First-principles data

Q: What does r2SCAN+rVV10 give for wurtzite AlN with Ca on 25% of the cation sites and Hf on 25% of the cation sites (stress-free, one quasi-random Al24Ca12Hf12N48 cell, uniform polarization reversal through the layered hexagonal structure)?
A: The mean travel of the anions relative to the cations is 0.994 Å and the effective charge of an anion over its travel is -3.09 e.

Task: estimate the binary-encounter-Bethe (BEB) theory on Hartree-Fock orbitals with an ωB97M-V threshold result for gaseous Rh(MeCp) (name: (methylcyclopentadienyl)rhodium) (remark: not checked against measurements; Hartree-Fock's electronic state may differ from DFT's).
Answer: total electron-impact ionization cross section at 8 eV 0.385 Å², total electron-impact ionization cross section at 10 eV 1.26 Å², total electron-impact ionization cross section at 12 eV 2.45 Å², total electron-impact ionization cross section at 15 eV 4.55 Å², total electron-impact ionization cross section at 20 eV 8.68 Å² and total electron-impact ionization cross section at 30 eV 14.5 Å²

Task: estimate the r2SCAN with HSE06 band edges result for Ti(i) in cassiterite (stannic oxide) (remark: a lower state may be missing; less sure for a partly filled d or f shell; an unsure finite-size correction; the host's gap may be too narrow).
Answer: transition level above valence band (+4/+3) 2.11 eV and transition level below conduction band (+4/+3) 0.74 eV

Task: estimate the RPBE//rev-vdW-DF2 result for the reaction CH3N* → CH3* + N* on Si-terminated TiSi(210) (axes b < c < a) (remark: not checked against measurements).
Answer: reaction energy (each species adsorbed separately) 0.31 eV

Task: estimate the B2GP-PLYP-D3(BJ)//ωB97X-D3(BJ) result for Cl-atom loss on electron ionization of gaseous PbCl4 (products: PbCl3⁺ + Cl + 2 e⁻) (remark: not checked against measurements).
Answer: thermochemical threshold energy at 0 K 11.74 eV

Q: What does rev-vdW-DF2//r2SCAN+rVV10 give for the reaction Zn* + 2 F* + 2 PMe3(g) → Zn vacancy + ZnF2(PMe3)2(g) at a top Zn atom (originally bonded to 4 F and 1 O) on fluorinated wz-ZnO(10-10), 11.9 F nm⁻² (1.34 nm² slab cell) (remark: not checked against measurements; the surface is metastable, as it has a lower form)?
A: The overall reaction energy per atom removed is 0.47 eV.

Task: estimate the r²SCAN result for a Ga atom (bonded to 5 O; 3.86 Å from the defect) at interstitial H (charge -1; as H on metal; nearest metals Ga at 1.5 Å, Ga at 2.7 Å, Ga at 2.9 Å, Ga at 3.1 Å and Ga at 3.4 Å) in am-Ga2O3 (remark: such values missed their lab check; a learned potential made the glass; usually not the lowest form at this charge).
Answer: quadrupole coupling C_Q of ⁷¹Ga -10.6 MHz and field-gradient asymmetry η 0.86

Q: What does HSE give for interstitial Na in diamond-cubic Ge (Fd-3m) (remark: a lower state may be missing; this method missed its lab check)?
A: The highest stable charge is 1 e and the lowest stable charge is 0.00 e.

Task: estimate the r²SCAN result for O-site N in amorphous In-Zn mixed oxide ([In]:[Zn] = 5:1) (charge -1, as a nitride ion, with N bonded to Zn at 1.96 Å, In at 2.15 Å, In at 2.16 Å, In at 2.28 Å, Zn at 2.48 Å) (remark: a learned potential made the glass).
Answer: highest harmonic wavenumber of the defect's atoms, with the host held 578 cm-1 and Bader charge of that N -1.54 e

Q: What does RPBE + defect scattering theory give for Y(Al) in Al2 Y1 (Fd-3m) (remark: not checked against measurements)?
A: The residual resistivity in the dilute limit is 49.1 μΩ cm per at.%.

Task: estimate the transition-state theory on optB88-vdW//r2SCAN+rVV10 result for bis(ethylcyclopentadienyl)ruthenium adsorbed on a full inhibitor layer of acetic acid (bound by AcOH + OH* → C2H3O2* + H2O; 3.4 per nm²) on amorphous WO3, OH coverage 4.1 nm⁻² (native WOx model) (1.46 nm² slab cell, gas phase at 10 Pa) (remark: not checked against measurements; may be too low, as electrons probably enter the slab's coarsely sampled conduction band; one patch of a glass that a learned potential made; with estimated vibrations).
Answer: log10 of the equilibrium fractional coverage by the intact molecule, ignoring reactions (250 °C) -3.8

Task: estimate the ωB97M-V//ωB97X-D3(BJ) result for the gas-phase dissociative ionization e⁻ + WF6(SMe2) → WF6 + Me2S⁺ + 2 e⁻ (remark: not checked against measurements).
Answer: thermochemical threshold energy at 0 K 8.72 eV